Calculations on zircon-type ZrSiO4 with r²SCAN yield a total (electronic + ionic) dielectric constant used for polaron modeling of 12.4 and a ⟨ħω_LO⟩ of 82 meV.